HSE06 predicts that LuScS₂F₂ (space group #74) has a formation energy per atom of -3.00 eV atom⁻¹.

HSE06 predicts that Ge₃TeSe₈ (space group #166) (remark: doubtful: it includes the strain energy of another functional's geometry) has a formation energy per atom of -0.06 eV atom⁻¹.

HSE06 gives Mo₂Al₃ (space group #43) (remark: doubtful: it includes the strain energy of another functional's geometry) a formation energy per atom of -0.12 eV atom⁻¹.

AM05 predicts that Mn₄Ni₄BiSb₃ (space group #215) (remark: doubtful: it includes the strain energy of another functional's geometry) has a formation energy per atom of -0.10 eV atom⁻¹.

r²SCAN predicts that YNi2P2 (space group P-3m1) has a formation energy per atom of -1.04 eV atom⁻¹.

PBEsol predicts that Mg₃Pt₂Cu (space group #123) has a formation energy per atom of -0.56 eV atom⁻¹.

SOGGA predicts that CdSiAsP (space group #24) (remark: doubtful: it includes the strain energy of another functional's geometry) has a formation energy per atom of -0.11 eV atom⁻¹.

OFR2 gives SrIrNiP₂ (space group #119) a formation energy per atom of -0.80 eV atom⁻¹.

LDA gives PdPtGe (space group #216) a formation energy per atom of -0.44 eV atom⁻¹.

r2SCAN+rVV10 predicts that Co₄In₃Ge (space group #47) (remark: doubtful: it includes the strain energy of another functional's geometry) has a formation energy per atom of 0.13 eV atom⁻¹.

PET-OMAD-S (machine-learned potential) gives Sc₃ZnN (space group #221) a formation energy per atom of -1.08 eV atom⁻¹.

r²SCAN predicts that Hf₃NbSn₂ (space group #38) has a formation energy per atom of -0.27 eV atom⁻¹.